Formula; Symmetry; System; Functional; Result
Pb₅S₆Zn; P3̄m1, No. 164; -; HSE06; "calculated smallest direct gap 0.876 eV; hole mass (harmonic mean over directions) 0.171 m_e"
MoN; P6₃/mmc, No. 194; +2.4% biaxial strain in (101̄0), no Poisson relaxation; r2SCAN; "mean distance to the nearest neighbour 2.177 Å; shortest distance from Mo to its first shell of neighbours 2.153 Å; longest distance from Mo to its first shell of neighbours 2.262 Å"
K₃NaSe₄Zn₂; Cm, No. 8; -; r2SCAN; formation energy -1.2 eV per atom
Cl₂F₄GaTl; C2/m, No. 12; -; PBEsol; lowest optical phonon at the zone centre (negative if imaginary) 58.49 cm⁻¹
CaCsP; P4/nmm, No. 129; 4 GPa; r2SCAN; volume 31 Å³ per atom
GeO₈SiZr₂; I4̄m2, No. 119; -; PBEsol; static dielectric constant 14
HfIn₂N₄Zn; Pm, No. 6; -; r2SCAN; calculated band gap 0.9 eV
HfZrCoNi; Amm2; -; PBEsol; "density of states within about 0.2 eV of the Fermi level 0.790 states/eV per atom; mean Fermi velocity 3.054 10⁵ m/s; shear modulus (Hill average) 38.82 GPa; Young's modulus (Hill average) 107.8 GPa; Poisson's ratio (Hill average) 0.389; longitudinal speed of sound in a polycrystal 4.561 km/s"
LaY3Sb2Se2; Pm; -; PBEsol; volume 27 Å³ per atom
Cd₂Se₃Te₂Zn₃; R3m, No. 160; -; vdW-DF-cx; volume 28 Å³ per atom
ordered Al₀.₅Sc₀.₅N; C2/m, No. 12; -; HISS; calculated smallest direct gap 3.011 eV
N₄NbTi₂Zr; Pmm2, No. 25; -; SCAN; density of states within about 0.2 eV of the Fermi level 0.440 states/eV per atom